Q: What does r²SCAN+rVV10 give for one HF molecule on free-standing graphene with a six-atom pore (one ring) (remark: r2SCAN+rVV10 missed its lab check on the few such cases measured; one such state, which may not be the lowest)?
A: The ΔE for dissociative chemisorption from the free gas is -4.06 eV.

Task: estimate the r²SCAN+rVV10 result for a single Ar atom on a freestanding 1H-WSe$_2$ monolayer with one Se vacancy in the top surface (remark: r2SCAN+rVV10 missed its lab check on the few such cases measured; new bonds form within the sheet; an electronic state is unsure).
Answer: energy in the potential well inside the pore with respect to the isolated gas species 2.64 eV

Task: estimate the RPBE-D3(0) on r²SCAN+rVV10 geometries result for one N$_2$ molecule on suspended single-layer hexagonal BN containing a triangular four-atom vacancy, one N and its three neighbours removed, with 6 edge atoms each passivated by a single H (remark: r2SCAN+rVV10 missed its lab check on the few such cases measured; partly strain, at r2SCAN+rVV10's lattice constant).
Answer: saddle-point energy for passage through the sheet, referenced to the gas phase 1.33 eV and permeation barrier from the physisorbed state 1.49 eV

Q: What does r²SCAN+rVV10 give for one He atom on free-standing graphene with a divacancy rebuilt as three pentagons and three heptagons (remark: r2SCAN+rVV10 missed its lab check on the few such cases measured)?
A: The saddle-point energy for passage through the sheet, referenced to the gas phase is 4.76 eV, the physisorption energy (negative if bound) is -0.016 eV and the permeation barrier from the physisorbed state is 4.77 eV.